Simulation summary

Q: What does DFT-r2SCAN give for the Co_Mn defect in Hf₂Mn (space group Fd3̄m) (1 in 8)?
A: The average DOS within approximately ±0.4 eV of the Fermi level is 0.796 states/eV per atom.

Task: estimate the DFT-r2SCAN result for SnGeO₄ (space group P2₁/c) (remark: doubtful: it includes the strain energy of another functional's geometry).
Answer: formation energy -1.73 eV per atom

Task: estimate the B3LYP+D3(BJ)-ATM result for vanadium replacing Ti (site 1 of 2) in HfZrTi₂O₈ (space group Cmm2) (12.5% V) (remark: doubtful).
Answer: calculated largest energy gap near the Fermi level 3.190 eV

Q: What does PBE+D3(BJ) give for a freestanding sheet of InTe (space group R3m) (1 layer)?
A: The mean NN distance is 2.825 angstrom, the thickness between the outermost atoms is 5.606 angstrom and the lattice parameter a is 4.312 angstrom.

Task: estimate the LAK result for RbSn₄P₃O₁₂ (space group F4̄3c).
Answer: formation energy -2.19 eV per atom

Q: What does DFT-PBEsol give for the (100) surface of Hg2MgSTe2 (space group Imm2) (8.9 Å film)?
A: The electron affinity (EA) is 4.69 eV.

Q: What does BLYP give for the Hf_Ta defect in ferroelectric LiTaO₃ (12.5% Hf)?
A: The total spin moment per cell is 1 Bohr magnetons and the largest single-site spin moment (m_max) is 0.099 Bohr magnetons.

Q: What does DFT-PBE give for ZnInAlO₄ (112̄0) (space group R3m) (4.9 Å film)?
A: The γ_surf is 1.12 J m-2.

Task: estimate the DFT-PBE result for the (001) surface of MgF2 (space group Pa-3) (9.9 Å film).
Answer: calculated band gap Eg 5.73 eV
In experiments on bulk MgF2 (P42/mnm), the band gap is 12.2 eV.

Task: estimate the DFT-HSE06 result for LiNbO2 (space group P63/mmc).
Answer: calculated largest energy gap near the Fermi level 2.514 eV and calculated ε(lowest unoccupied) − ε(highest occupied) 2.382 eV

Task: estimate the DFT-PBEsol result for SnGe₂O₆ (space group C2).
Answer: static dielectric constant 7.1

Task: estimate the DFT (LDA) result for the V_O⁰ defect (3-fold site) in H₄CdZnO₄ (space group P2/m) (30-atom cell, from the pure elements) (remark: doubtful: it includes the strain energy of another functional's geometry).
Answer: formation enthalpy 3.42 eV

Q: What does HSE06@PBE give for MgS (space group P6₃mc)?
A: The calculated largest energy gap near the Fermi level is 4.644 eV and the calculated ε(lowest unoccupied) − ε(highest occupied) is 4.644 eV.

Q: What does PBE+D3(BJ) give for a freestanding sheet of NbO₂ (space group P6₃/mmc) (2 layers)?
A: The average DOS within approximately ±0.2 eV of the Fermi level is 0.776 states/eV per atom.

Q: What does DFT-PBE give for ScZr (space group P3m1)?
A: The average DOS within approximately ±0.4 eV of the Fermi level is 1.406 states/eV per atom.

Task: estimate the DFT-PBE result for Hf2ZrTiCu4Si8 (space group I4mm).
Answer: formation energy -0.47 eV per atom